* Pb5Se2Te3 (I4/mmm), (100)-oriented surface, slab thickness = 4.5 Å: PBEsol VBM depth below vacuum 4.7 eV
* NiYb (Pnma), (010) surface, 5.8 Å film: PBEsol VBM depth below vacuum 3.3 eV
* Pb3Sn2SeTe4 (Imm2), (100)-oriented surface, slab thickness = 8.9 Å: HSE06 VBM depth below vacuum 4.7 eV
* SrTe3 (P-421m), (100) surface, 3.9 Å film: HISS VBM depth below vacuum 5.2 eV